HISS run on ScHfCo2(110) surface [P4/mmm], slab thickness = 4.4 Å (remark: doubtful: it includes the strain energy of another functional's geometry) finished: surface energy = 2.20 J/m2
PET-OMat-S (machine-learned potential) run on RhGa4(001) surface [P-421c], slab thickness = 9.7 Å finished: surface energy = 0.90 J/m2
r2SCAN+D4 run on KInO2(11-20) surface [P63/mmc], slab thickness = 5.0 Å finished: surface energy = 1.09 J/m2
HSE run on Au7Ag5(010) surface [C2/m], slab thickness = 8.6 Å (remark: doubtful: it includes the strain energy of another functional's geometry) finished: surface energy = 1.02 J/m2
SevenNet-0 (machine-learned potential) run on Pt5Ag4(100) surface [I4/mmm], slab thickness = 8.5 Å finished: surface energy = 1.61 J/m2
GGA-PBEsol run on PdTe5 [P2/m], (100) surface, 20.3 Å film finished: surface energy = 0.35 J/m2
r²SCAN run on Ag5Sn(010) surface [Cmmm], slab thickness = 18.1 Å finished: surface energy = 1.11 J/m2
optB88-vdW run on Co3Pt4Cu(110) surface [P4/mmm], slab thickness = 9.5 Å (remark: doubtful: it includes the strain energy of another functional's geometry) finished: surface energy = 2.37 J/m2
GGA-PBEsol run on TiRu5Si4(101) surface [P4/mmm], slab thickness = 5.8 Å finished: surface energy = 2.92 J/m2
vdW-DF-cx run on Rh2B(010) surface [Pnma], slab thickness = 7.5 Å (remark: doubtful: it includes the strain energy of another functional's geometry) finished: surface energy = 2.51 J/m2
r²SCAN run on BaCa2Zn2Ga2(11-20) surface [R-3m], slab thickness = 11.4 Å finished: surface energy = 0.84 J/m2
HSE run on BaSr3Zn2(110) surface [P4mm], slab thickness = 11.1 Å (remark: doubtful: it includes the strain energy of another functional's geometry) finished: surface energy = 0.43 J/m2
HSEsol run on Ni5Al(001) surface [Pmmn], slab thickness = 9.9 Å (remark: doubtful: it includes the strain energy of another functional's geometry) finished: surface energy = 2.27 J/m2
WC run on ZrIn2Ga [I4/mmm], (100) surface, 8.2 Å film (remark: doubtful: it includes the strain energy of another functional's geometry) finished: surface energy = 1.42 J/m2
r²SCAN run on TaNbNi(010) surface [Fddd], slab thickness = 4.2 Å finished: surface energy = 2.67 J/m2
HSE run on FeCoZn(100) surface [I4mm], slab thickness = 11.4 Å (remark: doubtful: it includes the strain energy of another functional's geometry) finished: surface energy = 1.78 J/m2